Compound  Case  Theory  Remark  Result
hydroxylated alpha-Al2O3 (0001) surface with 15.3 bridging OH groups per square nanometre  reaction O-AlEt2* + O3 → O-AlEt(CH2CH2-OOOH)* (oxidant's insertion; following O-H* + AlEt3 → O-AlEt2* + C2H6; the grafted Al is bonded to one O and one OH of the surface), 1.37 nm² simulation cell  RPBE//r2SCAN+rVV10  not checked against measurements; a barrierless path may exist; a lower path may exist; one determinant describes ozone poorly  ETS relative to separated reactants 0.22 eV; ΔE‡_rev 1.70 eV
clean Ni(111)  ordered monolayer of the phosphonic acid C8H19O3P (R-PO(OH)2 → RPO3H* + ½ H2, R = octyl), packing density 3.21 molecules/nm², 1 per supercell  optB88-vdW on rev-vdW-DF2 geometries  this kind of calculation missed its lab check; such changes were mostly too negative; noisy by about 0.05 eV  change in work function after coating (Δφ) -1.24 eV
gaseous ZrF4  name: zirconium tetrafluoride  binary-encounter-Bethe (BEB) theory on G0W0 levels//ωB97X-D3(BJ)  not checked against measurements  Maxwell-averaged electron ionisation rate coefficient ⟨σv⟩ at Te = 2 eV 2e-17 m³/s; Maxwell-averaged electron ionisation rate coefficient ⟨σv⟩ at Te = 3 eV 3.7e-16 m³/s; Maxwell-averaged electron ionisation rate coefficient ⟨σv⟩ at Te = 5 eV 4.4e-15 m³/s; Maxwell-averaged electron ionisation rate coefficient ⟨σv⟩ at Te = 10 eV 3.5e-14 m³/s
O vacancy with added 2 F near the interface of SiO2 on the polar faces of 4H-SiC  5.0 Å into a-SiO2 from interface 1 (a-SiO2 on Si-face (0001) 4H-SiC)  HSE06  one site in one model  total spin magnetization in charge state 0 0.00 Bohr magnetons